First-principles data

Q: What does r2SCAN give for YIn₄N₅ (I4/mmm, No. 139) (on the lattice of YSc4N5) (remark: doubtful)?
A: The softest optical mode frequency at q = 0 (negative if unstable) is 92.89 cm^-1.

Task: estimate the PET-OMat-S (machine-learned potential) result for IrNiCu (P3m1, No. 156).
Answer: softest optical mode frequency at q = 0 (negative if unstable) 98.67 cm^-1

Q: What does r2SCAN+D3(BJ) give for 1T-TiSe₂ (+2% biaxial strain in the (0001) plane)?
A: The softest optical mode frequency at q = 0 (negative if unstable) is 126.9 cm^-1.

Task: estimate the MACE-MPA-0 (machine-learned potential) result for FeCo2Ni4Ag (Pmm2).
Answer: softest optical mode frequency at q = 0 (negative if unstable) 114.6 cm^-1

Q: What does MACE-MPA-0 (machine-learned potential) give for LaAl₂GaO₆ (R3, No. 146)?
A: The softest optical mode frequency at q = 0 (negative if unstable) is 112.4 cm^-1.

Q: What does PBEsol give for CrSi2 (P6422) (-1.2% uniaxial strain along [0001])?
A: The softest optical mode frequency at q = 0 (negative if unstable) is 205.5 cm^-1.

Q: What does LDA give for InS (C2/m, No. 12)?
A: The softest optical mode frequency at q = 0 (negative if unstable) is 53.09 cm^-1.

Task: estimate the rev-vdW-DF2 result for cinnabar (HgS).
Answer: softest optical mode frequency at q = 0 (negative if unstable) 32.64 cm^-1

Q: What does PET-OMAD-S (machine-learned potential) give for TaNb₃P₄ (C2, No. 5)?
A: The softest optical mode frequency at q = 0 (negative if unstable) is 124.1 cm^-1.

Q: What does PBE+D3(BJ) give for HfTe₂ (P-3m1, No. 164) (-1.2% uniaxial strain along [0001])?
A: The softest optical mode frequency at q = 0 (negative if unstable) is 103.9 cm^-1.

Q: What does PET-OMAD-S (machine-learned potential) give for AgAl₃ (P4/mmm, No. 123)?
A: The softest optical mode frequency at q = 0 (negative if unstable) is 79.46 cm^-1.

Q: What does PBE give for SnSi3 (R3m) (on the lattice of GeSi3)?
A: The softest optical mode frequency at q = 0 (negative if unstable) is 54.72 cm^-1.

Q: What does PBEsol give for GeSi₃ (P3m1, No. 156) (-0.8% uniaxial strain along [0001])?
A: The softest optical mode frequency at q = 0 (negative if unstable) is 77.16 cm^-1.

Q: What does PET-OMat-S (machine-learned potential) give for Co₂RhAl (Immm, No. 71)?
A: The softest optical mode frequency at q = 0 (negative if unstable) is 69.17 cm^-1.

Task: estimate the PBEsol result for NiZnSe₂ (R-3m, No. 166) (-2.4% biaxial strain in the (0001) plane).
Answer: softest optical mode frequency at q = 0 (negative if unstable) 102.8 cm^-1

Task: estimate the GFN1-xTB (tight binding) result for a sheet of WMoS4 (+6% uniaxial strain in its plane, at right angles to a shortest lattice vector, other dimensions held).
Answer: softest optical mode frequency at q = 0 (negative if unstable) 109.5 cm^-1

Q: What does SevenNet-0 (machine-learned potential) give for HfGeN₂ (P4/mmm, No. 123)?
A: The softest optical mode frequency at q = 0 (negative if unstable) is -379.8 cm^-1.

Task: estimate the PBE result for HfO2 (P42/nmc) (+1.5% shear strain between [100] and [001]).
Answer: softest optical mode frequency at q = 0 (negative if unstable) 44.59 cm^-1

Q: What does PET-OMat-S (machine-learned potential) give for Hf4Ta3 (Imm2)?
A: The softest optical mode frequency at q = 0 (negative if unstable) is -52.17 cm^-1.

Q: What does SevenNet-0 (machine-learned potential) give for GeSc₂STe₃ (Imm2, No. 44) (remark: doubtful: it relaxed to a cell whose proportions differ from the given one's by over 8%)?
A: The softest optical mode frequency at q = 0 (negative if unstable) is -114.5 cm^-1.

Q: What does MACE-MPA-0 (machine-learned potential) give for TiMoH (Cm, No. 8)?
A: The softest optical mode frequency at q = 0 (negative if unstable) is 147.5 cm^-1.

Q: What does PBEsol give for Zr₂GeSiS₂ (P-4m2, No. 115) (+1.6% biaxial strain in the (001) plane, other dimensions held)?
A: The softest optical mode frequency at q = 0 (negative if unstable) is 121.2 cm^-1.

Q: What does PET-OMat-S (machine-learned potential) give for Mn₆GaAl (Cmmm, No. 65)?
A: The softest optical mode frequency at q = 0 (negative if unstable) is -28.73 cm^-1.

Task: estimate the PBEsol result for Rb2PbClF6 (Fm-3m).
Answer: softest optical mode frequency at q = 0 (negative if unstable) -74.57 cm^-1

Q: What does PBE give for Zn5SSe3Te (Imm2) (-0.8% biaxial strain in the (001) plane)?
A: The softest optical mode frequency at q = 0 (negative if unstable) is 45.86 cm^-1.

Q: What does PBE give for TiAl2 (Cmmm) (-2.4% biaxial strain in the (001) plane)?
A: The softest optical mode frequency at q = 0 (negative if unstable) is 229.3 cm^-1.

Task: estimate the r2SCAN+D3(BJ)-ATM result for Zn2SeS (P3m1) (+2% uniaxial strain along [11-20], other dimensions held).
Answer: softest optical mode frequency at q = 0 (negative if unstable) 46.92 cm^-1, relative permittivity εr (electronic contribution, averaged over directions) 5.843 and mean long-wavelength refractive index 2.417

Q: What does PET-MAD-S 1.6 (machine-learned potential) give for In₂AlNAs₂ (Imm2, No. 44)?
A: The softest optical mode frequency at q = 0 (negative if unstable) is 51.31 cm^-1.

Task: estimate the PBE+D3(BJ) result for WMo₃S₈ (P-6m2, No. 187).
Answer: softest optical mode frequency at q = 0 (negative if unstable) 21.82 cm^-1

Q: What does PBEsol give for InScN₂ (R3m, No. 160)?
A: The softest optical mode frequency at q = 0 (negative if unstable) is 106.3 cm^-1, the relative permittivity εr (electronic contribution, averaged over directions) is 7.104 and the mean long-wavelength refractive index is 2.665.

Q: What does MACE-MPA-0+D3(BJ) (machine-learned potential) give for MgCdZnTe₃ (P3m1, No. 156)?
A: The softest optical mode frequency at q = 0 (negative if unstable) is 24.11 cm^-1.

Task: estimate the LDA result for Li₂MgPb (Fm-3m, No. 225).
Answer: softest optical mode frequency at q = 0 (negative if unstable) 141.1 cm^-1